- rubidium tin bromide (Pm-3m): PET-OMAD-S (machine-learned potential) formation energy -1.28 eV/atom
- W2SSe3 (P3m1): r²SCAN+rVV10 hole mass (harmonic mean over directions) 0.722 m_e